Calculated properties

monoclinic Si6Ge3CSn2 [Cm] was studied in PBE (remark: doubtful: the cell and its end members may not have kept one structure), where its mixing energy relative to Si3Ge2Sn and Si3C2Sn in the Cm structure equals 56.91 meV per atom. Within PBE, monoclinic Si6GeC3Sn2 [Cm] (remark: doubtful: the cell and its end members may not have kept one structure) is found to have a mixing energy relative to Si3Ge2Sn and Si3C2Sn in the Cm structure of -75.24 meV per atom.